Relaxed structures from a DFT study of Al(CH3) adsorbed on Al-terminated Al3Ti(110) precovered with 10.7 C per nm²

They can include metastable forms and reference structures, such as a clean host or a free molecule. Learned potentials proposed many of the starting structures, and made any amorphous part.

A slab (Al67C16H3Ti18), relaxed in rev-vdW-DF2 with the first 48 atoms held:
104
Lattice="10.842 0 0 -2.7105 12.9145 0 0 0 25" pbc="T T F"
Al 1.355 2.152 6
Al 4.066 2.152 6
Al 6.776 2.152 6
Al 9.487 2.152 6
Al -1.355 6.457 6
Al 1.355 6.457 6
Al 4.066 6.457 6
Al 6.776 6.457 6
Al -1.355 10.762 6
Al 1.355 10.762 6
Al 4.066 10.762 6
Al 6.776 10.762 6
Al 0 0 7.355
Ti 2.711 0 7.355
Al 5.421 0 7.355
Ti 8.132 0 7.355
Ti 0 4.305 7.355
Al 2.71 4.305 7.355
Ti 5.421 4.305 7.355
Al 8.132 4.305 7.355
Al 0 8.61 7.355
Ti 2.711 8.61 7.355
Al 5.421 8.61 7.355
Ti 8.131 8.61 7.355
Al 1.355 2.152 8.71
Al 4.066 2.152 8.71
Al 6.776 2.152 8.71
Al 9.487 2.152 8.71
Al -1.355 6.457 8.71
Al 1.355 6.457 8.71
Al 4.066 6.457 8.71
Al 6.776 6.457 8.71
Al -1.355 10.762 8.71
Al 1.355 10.762 8.71
Al 4.066 10.762 8.71
Al 6.776 10.762 8.71
Ti 0 0 10.066
Al 2.711 0 10.066
Ti 5.421 0 10.066
Al 8.132 0 10.066
Al 0 4.305 10.066
Ti 2.71 4.305 10.066
Al 5.421 4.305 10.066
Ti 8.132 4.305 10.066
Ti 0 8.61 10.066
Al 2.711 8.61 10.066
Ti 5.421 8.61 10.066
Al 8.131 8.61 10.066
Al -1.309 10.699 11.241
Al 4.057 6.462 11.293
Al 1.382 10.715 11.342
Al 4.108 10.715 11.261
Al 6.769 2.082 11.428
Al 4.074 2.206 11.362
Al 9.489 2.279 11.406
Al 1.362 6.503 11.418
Al 6.696 6.482 11.404
Al 6.81 10.726 11.369
Al 1.41 2.163 11.461
C 9.432 4.465 11.546
Al 9.426 6.685 11.572
Ti 5.506 4.258 12.683
Al 9.815 0.029 12.777
Al 0.168 8.533 12.809
Al 5.53 8.466 12.792
Al 1.688 12.855 12.798
Ti 0.165 4.286 12.855
Al 2.755 4.576 12.944
C 2.944 1.347 12.962
C 8.346 1.412 12.952
Ti -1.124 12.662 13.115
Ti 4.333 12.629 13.2
Al 8.185 4.549 13.26
C 1.272 5.905 13.427
C 6.681 5.871 13.436
C -1.446 7.574 13.549
Ti 3.104 9.596 13.506
Ti 8.486 9.594 13.486
Al 1.569 2.284 14.141
Al 6.922 2.279 14.099
C 4.049 7.782 14.127
C 4.237 4.214 14.24
C 0.204 0.874 14.35
Al 4.219 2.251 14.307
Al 7.622 7.287 14.318
C 1.359 9.065 14.269
C 5.628 0.799 14.383
Al 9.646 2.31 14.387
Al 4.898 6.045 14.401
C 6.713 9.047 14.411
C -1.324 11.012 14.419
C 9.727 4.273 14.475
Al 2.146 7.302 14.474
Al 6.164 10.989 14.477
Al -0.427 6.149 14.593
Al 0.581 10.767 14.709
C 4.202 10.874 14.715
Al 2.742 12.025 15.435
Al 8.225 12.133 15.416
Al 4.916 9.003 15.507
C 4.825 8.677 17.439
H 5.224 7.687 17.716
H 3.782 8.723 17.793
H 5.399 9.431 18.001

A slab (Al67C16H3Ti18), relaxed in rev-vdW-DF2 with the first 48 atoms held:
104
Lattice="10.842 0 0 -2.7105 12.9145 0 0 0 25" pbc="T T F"
Al 1.355 2.152 6
Al 4.066 2.152 6
Al 6.776 2.152 6
Al 9.487 2.152 6
Al -1.355 6.457 6
Al 1.355 6.457 6
Al 4.066 6.457 6
Al 6.776 6.457 6
Al -1.355 10.762 6
Al 1.355 10.762 6
Al 4.066 10.762 6
Al 6.776 10.762 6
Al 0 0 7.355
Ti 2.711 0 7.355
Al 5.421 0 7.355
Ti 8.132 0 7.355
Ti 0 4.305 7.355
Al 2.71 4.305 7.355
Ti 5.421 4.305 7.355
Al 8.132 4.305 7.355
Al 0 8.61 7.355
Ti 2.711 8.61 7.355
Al 5.421 8.61 7.355
Ti 8.131 8.61 7.355
Al 1.355 2.152 8.71
Al 4.066 2.152 8.71
Al 6.776 2.152 8.71
Al 9.487 2.152 8.71
Al -1.355 6.457 8.71
Al 1.355 6.457 8.71
Al 4.066 6.457 8.71
Al 6.776 6.457 8.71
Al -1.355 10.762 8.71
Al 1.355 10.762 8.71
Al 4.066 10.762 8.71
Al 6.776 10.762 8.71
Ti 0 0 10.066
Al 2.711 0 10.066
Ti 5.421 0 10.066
Al 8.132 0 10.066
Al 0 4.305 10.066
Ti 2.71 4.305 10.066
Al 5.421 4.305 10.066
Ti 8.132 4.305 10.066
Ti 0 8.61 10.066
Al 2.711 8.61 10.066
Ti 5.421 8.61 10.066
Al 8.131 8.61 10.066
Al 6.603 2.099 11.275
Al -1.355 6.5 11.298
Al 4.097 10.74 11.318
Al 6.808 10.738 11.344
Al -1.356 10.797 11.284
Al 1.26 2.086 11.351
Al 3.981 2.203 11.398
Al 1.459 6.372 11.358
Al 6.777 6.575 11.433
Al 1.296 10.751 11.374
Al 9.384 2.212 11.503
Al 4.12 6.675 11.542
C 9.465 4.385 11.6
Ti 5.786 4.266 12.693
Al 2.067 12.875 12.724
Ti 4.851 12.791 12.828
Ti 0.286 4.251 12.851
Al 5.556 8.741 12.869
Al 7.587 12.894 12.904
Al 2.896 4.613 13.018
Al 0.359 7.919 13.086
Ti 2.966 9.143 13.127
C 3.315 1.247 13.154
C 8.914 1.368 13.308
Al 8.436 4.56 13.422
C 6.935 5.874 13.398
Ti -0.685 12.524 13.368
C 1.337 5.956 13.474
C 4.093 7.47 13.53
C 4.372 10.708 13.458
Ti -1.899 9.543 13.587
Al 7.291 2.257 13.895
Al 1.855 2.243 13.976
C 7.052 9.128 14.075
C 6.096 0.718 14.182
Al 4.666 2.211 14.234
C 4.47 4.179 14.2
Al 7.731 7.34 14.387
C -1.159 7.652 14.418
Al 6.263 10.87 14.422
C 0.674 0.739 14.532
Al 5.147 6.063 14.472
C 1.528 8.88 14.532
Al 1.118 10.824 14.508
Al 10.122 2.22 14.571
C -0.871 4.156 14.635
Al 2.462 7.094 14.715
Al -0.166 5.943 14.901
C -0.863 10.802 14.854
Al 3.43 11.8 15.008
Al -2.363 11.954 15.527
Al -0.216 8.944 15.694
C -0.284 8.783 17.647
H 0.111 7.821 18.01
H -1.324 8.873 18
H 0.3 9.583 18.129

A slab (Al67C16H3Ti18), relaxed in rev-vdW-DF2 with the first 48 atoms held:
104
Lattice="10.842 0 0 -2.7105 12.9145 0 0 0 25" pbc="T T F"
Al 1.355 2.152 6
Al 4.066 2.152 6
Al 6.776 2.152 6
Al 9.487 2.152 6
Al -1.355 6.457 6
Al 1.355 6.457 6
Al 4.066 6.457 6
Al 6.776 6.457 6
Al -1.355 10.762 6
Al 1.355 10.762 6
Al 4.066 10.762 6
Al 6.776 10.762 6
Al 0 0 7.355
Ti 2.711 0 7.355
Al 5.421 0 7.355
Ti 8.132 0 7.355
Ti 0 4.305 7.355
Al 2.71 4.305 7.355
Ti 5.421 4.305 7.355
Al 8.132 4.305 7.355
Al 0 8.61 7.355
Ti 2.711 8.61 7.355
Al 5.421 8.61 7.355
Ti 8.131 8.61 7.355
Al 1.355 2.152 8.71
Al 4.066 2.152 8.71
Al 6.776 2.152 8.71
Al 9.487 2.152 8.71
Al -1.355 6.457 8.71
Al 1.355 6.457 8.71
Al 4.066 6.457 8.71
Al 6.776 6.457 8.71
Al -1.355 10.762 8.71
Al 1.355 10.762 8.71
Al 4.066 10.762 8.71
Al 6.776 10.762 8.71
Ti 0 0 10.066
Al 2.711 0 10.066
Ti 5.421 0 10.066
Al 8.132 0 10.066
Al 0 4.305 10.066
Ti 2.71 4.305 10.066
Al 5.421 4.305 10.066
Ti 8.132 4.305 10.066
Ti 0 8.61 10.066
Al 2.711 8.61 10.066
Ti 5.421 8.61 10.066
Al 8.131 8.61 10.066
Al 4.099 2.238 11.347
Al 4.029 6.448 11.263
Al -1.356 10.66 11.308
Al 1.348 10.692 11.336
Al 4.054 10.694 11.274
Al 6.711 10.756 11.28
Al 6.785 2.079 11.423
Al 1.435 2.22 11.442
Al 9.498 2.251 11.397
Al 6.723 6.47 11.395
C 9.443 4.427 11.544
Al 1.333 6.559 11.498
Al -1.389 6.648 11.571
Ti 5.52 4.287 12.697
Al 7.117 12.885 12.71
Al 5.368 8.317 12.8
Ti -1.048 12.732 12.848
Al 1.746 12.89 12.764
C 3.008 1.391 12.918
Ti 0.161 4.228 12.882
C 8.383 1.375 12.967
Al 2.762 4.585 13.013
Al -0.083 8.692 12.962
Ti 8.131 9.06 13.014
Al 8.206 4.517 13.238
Ti 4.361 12.606 13.194
C 6.666 5.806 13.363
C 1.238 5.854 13.479
Ti 3.023 9.578 13.54
C -1.336 10.658 13.452
C 9.267 7.384 13.552
Al 1.599 2.191 14.149
Al 6.954 2.255 14.091
C 0.3 0.665 14.233
C 3.97 7.723 14.171
Al 4.231 2.265 14.332
C 4.271 4.226 14.273
C 1.265 9.071 14.334
Al 6.169 10.859 14.335
C 5.644 0.804 14.373
Al 9.736 2.17 14.358
C 6.63 8.913 14.352
C 9.713 4.14 14.483
Al 2.059 7.302 14.475
Al 0.486 10.842 14.486
Al 5.001 6.018 14.639
Al -0.502 6.05 14.621
Al 7.526 7.096 14.627
C 4.186 10.861 14.678
Al -2.368 11.7 15.008
Al 2.717 12.022 15.398
Al 4.881 8.955 15.515
C 4.782 8.829 17.468
H 5.112 7.849 17.843
H 3.747 8.993 17.81
H 5.412 9.598 17.943

A slab (Al67C16H3Ti18), relaxed in rev-vdW-DF2 with the first 48 atoms held:
104
Lattice="10.842 0 0 -2.7105 12.9145 0 0 0 25" pbc="T T F"
Al 1.355 2.152 6
Al 4.066 2.152 6
Al 6.776 2.152 6
Al 9.487 2.152 6
Al -1.355 6.457 6
Al 1.355 6.457 6
Al 4.066 6.457 6
Al 6.776 6.457 6
Al -1.355 10.762 6
Al 1.355 10.762 6
Al 4.066 10.762 6
Al 6.776 10.762 6
Al 0 0 7.355
Ti 2.711 0 7.355
Al 5.421 0 7.355
Ti 8.132 0 7.355
Ti 0 4.305 7.355
Al 2.71 4.305 7.355
Ti 5.421 4.305 7.355
Al 8.132 4.305 7.355
Al 0 8.61 7.355
Ti 2.711 8.61 7.355
Al 5.421 8.61 7.355
Ti 8.131 8.61 7.355
Al 1.355 2.152 8.71
Al 4.066 2.152 8.71
Al 6.776 2.152 8.71
Al 9.487 2.152 8.71
Al -1.355 6.457 8.71
Al 1.355 6.457 8.71
Al 4.066 6.457 8.71
Al 6.776 6.457 8.71
Al -1.355 10.762 8.71
Al 1.355 10.762 8.71
Al 4.066 10.762 8.71
Al 6.776 10.762 8.71
Ti 0 0 10.066
Al 2.711 0 10.066
Ti 5.421 0 10.066
Al 8.132 0 10.066
Al 0 4.305 10.066
Ti 2.71 4.305 10.066
Al 5.421 4.305 10.066
Ti 8.132 4.305 10.066
Ti 0 8.61 10.066
Al 2.711 8.61 10.066
Ti 5.421 8.61 10.066
Al 8.131 8.61 10.066
Al 4.099 2.238 11.347
Al 4.03 6.447 11.263
Al -1.356 10.66 11.308
Al 1.349 10.692 11.336
Al 4.054 10.694 11.274
Al 6.711 10.755 11.28
Al 6.786 2.079 11.423
Al 1.435 2.22 11.441
Al 9.498 2.251 11.397
Al 6.723 6.469 11.395
C 9.443 4.426 11.544
Al 1.333 6.559 11.498
Al -1.389 6.648 11.571
Ti 5.521 4.286 12.697
Al 7.117 12.884 12.71
Al 5.368 8.318 12.8
Ti -1.048 12.732 12.848
Al 1.746 12.89 12.764
C 3.008 1.39 12.919
Ti 0.161 4.228 12.882
C 8.383 1.374 12.966
Al 2.762 4.584 13.012
Al -0.084 8.692 12.962
Ti 8.131 9.06 13.014
Al 8.206 4.517 13.238
Ti 4.361 12.605 13.193
C 6.666 5.806 13.363
C 1.238 5.854 13.478
Ti 3.022 9.577 13.539
C -1.336 10.658 13.452
C 9.267 7.383 13.552
Al 1.599 2.191 14.148
Al 6.955 2.254 14.092
C 0.3 0.665 14.234
C 3.97 7.722 14.169
Al 4.232 2.264 14.331
C 4.271 4.225 14.273
C 1.265 9.071 14.334
Al 6.169 10.859 14.335
C 5.645 0.803 14.373
Al 9.736 2.17 14.359
C 6.63 8.912 14.353
C 9.714 4.14 14.483
Al 2.059 7.301 14.474
Al 0.486 10.841 14.487
Al -0.502 6.05 14.621
Al 4.999 6.018 14.637
Al 7.526 7.095 14.626
C 4.186 10.86 14.676
Al -2.368 11.699 15.008
Al 2.717 12.022 15.398
Al 4.88 8.954 15.514
C 4.771 8.825 17.467
H 5.107 7.848 17.843
H 3.731 8.978 17.8
H 5.389 9.6 17.947

A slab (Al66C15Ti18), relaxed in rev-vdW-DF2 with the first 48 atoms held:
99
Lattice="10.842 0 0 -2.7105 12.9145 0 0 0 25" pbc="T T F"
Al 1.355 2.152 6
Al 4.066 2.152 6
Al 6.776 2.152 6
Al 9.487 2.152 6
Al -1.355 6.457 6
Al 1.355 6.457 6
Al 4.066 6.457 6
Al 6.776 6.457 6
Al -1.355 10.762 6
Al 1.355 10.762 6
Al 4.066 10.762 6
Al 6.776 10.762 6
Al 0 0 7.355
Ti 2.711 0 7.355
Al 5.421 0 7.355
Ti 8.132 0 7.355
Ti 0 4.305 7.355
Al 2.71 4.305 7.355
Ti 5.421 4.305 7.355
Al 8.132 4.305 7.355
Al 0 8.61 7.355
Ti 2.711 8.61 7.355
Al 5.421 8.61 7.355
Ti 8.131 8.61 7.355
Al 1.355 2.152 8.71
Al 4.066 2.152 8.71
Al 6.776 2.152 8.71
Al 9.487 2.152 8.71
Al -1.355 6.457 8.71
Al 1.355 6.457 8.71
Al 4.066 6.457 8.71
Al 6.776 6.457 8.71
Al -1.355 10.762 8.71
Al 1.355 10.762 8.71
Al 4.066 10.762 8.71
Al 6.776 10.762 8.71
Ti 0 0 10.066
Al 2.711 0 10.066
Ti 5.421 0 10.066
Al 8.132 0 10.066
Al 0 4.305 10.066
Ti 2.71 4.305 10.066
Al 5.421 4.305 10.066
Ti 8.132 4.305 10.066
Ti 0 8.61 10.066
Al 2.711 8.61 10.066
Ti 5.421 8.61 10.066
Al 8.131 8.61 10.066
Al -1.325 10.695 11.221
Al 4.07 2.193 11.342
Al 1.32 10.71 11.283
Al 4.129 10.667 11.302
Al 6.814 10.715 11.341
Al 6.804 2.163 11.405
Al 9.514 2.236 11.381
Al 1.335 6.401 11.432
Al 6.66 6.471 11.399
Al 1.418 2.116 11.478
C 9.442 4.392 11.541
Al 3.998 6.567 11.498
Al 9.383 6.612 11.551
Ti 5.501 4.202 12.695
Al 1.589 12.814 12.691
Al 0.127 8.367 12.837
Al 5.467 8.539 12.827
Al 7.073 12.905 12.778
C 8.351 1.433 12.894
Ti 0.118 4.165 12.904
Al 2.717 4.445 12.942
Ti 4.282 12.738 12.87
C 2.867 1.282 12.963
Ti 2.847 9.116 13.016
Al 8.154 4.429 13.214
Ti -1.163 12.548 13.165
C 6.648 5.758 13.397
Ti 8.484 9.475 13.389
C 1.22 5.758 13.455
C -1.489 7.443 13.546
C 3.917 7.392 13.467
C 4.063 10.728 13.557
C 5.604 0.662 14.231
Al 1.488 2.159 14.163
Al 6.918 2.174 14.165
C 4.22 4.099 14.221
Al 4.206 2.141 14.261
Al 7.543 7.208 14.294
C 1.371 8.847 14.303
C 6.755 8.977 14.251
C 0.116 0.757 14.396
Al 5.894 10.717 14.432
C -1.385 10.88 14.45
Al 9.552 2.212 14.473
C 9.663 4.184 14.471
Al 4.877 5.975 14.469
Al 2.201 7.082 14.505
Al -0.491 6.04 14.574
Al 0.531 10.557 14.668
Al 2.809 11.689 14.947
Al 8.015 11.931 15.326
